First-principles data

According to r²SCAN, W at an interstitial site in rhombohedral LAO (remark: the guest may have taken a host atom's site) has a shortest W–O bond length, q = +6 of 1.83 Å and a shortest W–O bond length, q = +5 of 1.90 Å.
At the DD-RSH-CAM level, W on Zn's site in MgZnO2 in Pmc21 (an ordered alloy) shows a shortest W–O bond length, q = +4 of 1.79 Å, a tungsten displacement from the lattice site in the +4 charge state of 0.25 Å, a shortest W–O bond length, q = +3 of 1.82 Å, a tungsten displacement from the lattice site in the +3 charge state of 0.29 Å, a shortest W–O bond length, q = +2 of 1.92 Å and a tungsten displacement from the lattice site in the +2 charge state of 0.32 Å.